Simulation summary

SiMe3(OH) adsorbed on Ru(0001), with a full layer of H in fcc hollows, coverage 0.99 × 10¹⁴ cm⁻², molecular state by r2SCAN+rVV10 -> shortest adsorbate-surface O(ads)···Ru(surf) contact (non-bonded) 3.20 Å